Compound  Symmetry  Case  Functional  Remark  Work function [eV]
Nb2W5  R-3m, rhombohedral  (0001) surface plane, 12.9-Å-thick slab  mBEEF  -  4.22
RuNi3Al4  P4/mmm, tetragonal  (1 1 0) surface plane, 8.3-Å-thick slab  r2SCAN meta-GGA  -  4.84
Li2CdSb  -  (110)-oriented film, ca. 7 Å thick, outermost cadmium exchanged for thallium  MS-B86bl  doubtful: the k-mesh, or the interpolation on it, may be too coarse  3.58
YScSi  I4/mmm, tetragonal  (1 0 0) surface plane, 6.3-Å-thick slab  HSE06 hybrid DFT  -  3.33
RuIr3Co  C2/m, monoclinic  (0 0 1) surface plane, 10.1-Å-thick slab  DFT (PBEsol)  -  5.29
CaZn2Sb2  Amm2, orthorhombic  (0 1 0) surface plane, 12.9-Å-thick slab  r2SCAN meta-GGA  -  4.26
Sr5AgZn4  P4/mmm, tetragonal  (1 0 1) surface plane, 7.5-Å-thick slab  optPBE-vdW  -  3.22
double perovskite Sr2CeIrO6  -  (0 1 0) surface plane, 8.8-Å-thick slab  r2SCAN meta-GGA  -  4.12
Mo2Si3C5  Imm2  (010) surface, 7.6 Å film  r2SCAN+SOC  -  5.12
TaIr  Pmma, orthorhombic  (0 0 1) surface plane, 9.6-Å-thick slab  HSE06 hybrid DFT  -  4.23
Sc4GaAlN2  P-6m2, hexagonal  (11-20) surface plane, 6.4-Å-thick slab  DFT-LDA  -  3.00
BaZn2Si2  I4/mmm  (100) surface, 6.7 Å film  DFT (PBEsol)  -  3.60
Sc6RuP2  P-62m, hexagonal  (10-10) surface plane, 6.2-Å-thick slab  DFT-LDA  -  2.42
Sr2NiCu  -  (10-10)-oriented film, about 7 Å thick, orientation given in the ordered crystal's axes, with silver in place of the outermost copper  SCAN+rVV10  -  2.90
Ti6GaC  R-3, rhombohedral  (11-20) surface plane, 3.9-Å-thick slab  DFT-LDA  -  3.42
LaPdAuSn2  P4/nmm, tetragonal  (1 0 0) surface plane, 9.2-Å-thick slab  r2SCAN meta-GGA  -  4.13